Q: What does r2SCAN+rVV10 give for tetragonal FeNi(001) on a cubic CsPbF3(100) substrate (remark: this method failed a lab check: work of separation)?
A: The work of separation is 0.791 J/m².

Task: estimate the r2SCAN+rVV10 result for a Co(0001) coating on HfSiO4(100) (remark: this method failed a lab check: a work of adhesion's change between two substrates).
Answer: work of separation 1.01 J/m², work of adhesion (at most twice the metal's surface energy) 1.01 J/m² and contact angle 127 degrees

Task: estimate the r2SCAN+rVV10 with HSE06 band edges result for monolayer ZrNCl in contact with NiSi2(111) (remark: this method failed a lab check: a barrier's change between two contacts, against spectra).
Answer: electron barrier 0.257 eV and hole barrier 2.62 eV

Task: estimate the r2SCAN+rVV10 result for Pm-3m PrCd(100) on Fm-3m TiC(100).
Answer: work of separation 2.13 J/m², shortest distance across 2.54 Å and contact potential -1.77 eV

Task: estimate the r2SCAN+rVV10 with HSE06 band edges result for the tetragonal MgF2(110)/B3 AlSb(110) heterointerface.
Answer: valence offset (film less substrate) -6.72 eV and conduction offset (film less substrate) 1.36 eV

Task: estimate the r²SCAN result for Cr2 Ga1 Mn3 (No. 164) (non-spin-polarized).
Answer: formation energy 0.2 eV/atom

Q: What does r2SCAN+rVV10 give for orthorhombic CuSbS2(001) on a cubic NaCl(100) substrate?
A: The work of separation is 0.256 J/m², the shortest distance across is 3.00 Å and the interface dipole is 0.0304 eV.

Q: What does r2SCAN+rVV10 with HSE06 band edges give for 3C-Ag(100)/tetragonal InGaAs2(001) [zincblende (100)], lattice match 3 (remark: this method failed a lab check: a barrier's change between two metals on one substrate)?
A: The electron barrier is 0.292 eV and the hole barrier is 0.268 eV.

Q: What does r2SCAN+rVV10 give for I41/amd Mo2N(001) on P-6m2 TaN(10-10)?
A: The work of separation is 4.04 J/m², the shortest distance across is 2.08 Å and the contact potential is -1.63 eV.

Q: What does r2SCAN+rVV10 give for Cu3Au-type NbIr3(110) on a tetragonal Bi2O2Se(103) substrate (remark: this method failed a lab check: work of separation)?
A: The work of separation is 2.41 J/m².

Task: estimate the r2SCAN+rVV10 with HSE06 band edges result for P4/nmm BiOI(001) on P4/nmm BiOCl(001).
Answer: valence offset (film less substrate) 1.14 eV and conduction offset (film less substrate) -0.210 eV

Task: estimate the r2SCAN+rVV10 with HSE06 band edges result for the rhombohedral Al6Ge5(10-11)/hexagonal ZnO(11-20) heterointerface.
Answer: valence offset (film less substrate) 2.21 eV and conduction offset (film less substrate) 0.498 eV